Simulation summary

GaAlF4 (Cc) | DFT-r2SCAN | theoretical density: 3.63 g cm⁻³ | energy relative to the most stable decomposition products: 105 meV atom⁻¹ | cohesive energy of the solid: 4.76 eV/atom
V3Nb5Ba2O12 (No. 65) | DFT-r2SCAN | theoretical density: 6.64 g cm⁻³ | energy relative to the most stable decomposition products: 16 meV atom⁻¹ | cohesive energy of the solid: 6.49 eV/atom | DOS(EF): 0.21 per eV per atom
Zn2Cu4Ca (No. 62) | DFT-r2SCAN | theoretical density: 6.82 g cm⁻³ | cohesive energy of the solid: 3.09 eV/atom | DOS(EF): 0.353 per eV per atom
Ta3VC4 (Cmmm) | DFT-r2SCAN | theoretical density: 12.43 g cm⁻³ | energy relative to the most stable decomposition products: 31 meV atom⁻¹ | cohesive energy of the solid: 8.01 eV/atom | DOS(EF): 0.33 per eV per atom
Mg3BN (No. 164) | DFT-PBEsol | theoretical density: 2.33 g cm⁻³ | energy relative to the most stable decomposition products: 209 meV atom⁻¹ | DOS(EF): 0.23 per eV per atom
Pb3BiAuS5 (R3m) | rev-vdW-DF2 | theoretical density: 7.11 g cm⁻³ | energy relative to the most stable decomposition products: 43 meV atom⁻¹
Tc2VTi (No. 123) | DFT-r2SCAN | theoretical density: 8.63 g cm⁻³ | energy relative to the most stable decomposition products: 9 meV atom⁻¹ | cohesive energy of the solid: 5.97 eV/atom | DOS(EF): 0.70 per eV per atom
Sr4La4BeAl5HfReO24 (Cm) | DFT-r2SCAN | theoretical density: 6.49 g cm⁻³ | cohesive energy of the solid: 6.41 eV/atom
Mg4B6O12S (No. 217) | DFT-r2SCAN | theoretical density: 2.83 g cm⁻³ | energy relative to the most stable decomposition products: -4 meV atom⁻¹ | cohesive energy of the solid: 6.17 eV/atom
TiCrSbO6 (No. 13) | r²SCAN+U | theoretical density: 5.66 g cm⁻³ | energy relative to the most stable decomposition products: 62 meV atom⁻¹
ZnCuAsO4 (No. 144) | r²SCAN+U | theoretical density: 4.48 g cm⁻³ | energy relative to the most stable decomposition products: 82 meV atom⁻¹
TaSc4N5 (No. 87) | DFT-r2SCAN | theoretical density: 6.48 g cm⁻³ | energy relative to the most stable decomposition products: 25 meV atom⁻¹ | cohesive energy of the solid: 6.83 eV/atom | DOS(EF): 0.21 per eV per atom